Crystal & Space group & Functional & Result \\
\hline
orthorhombic AgInMg2Te4 & #31 & r2SCAN meta-GGA & density 4.77 g/cm3; decomposition energy (negative if stable) 11 meV atom⁻¹; cohesive energy Ec 2.93 eV/atom \\
Tl2C2O5 & C2/c & evGW0 from PBE & Eg^dir (evGW₀) 5.71 eV \\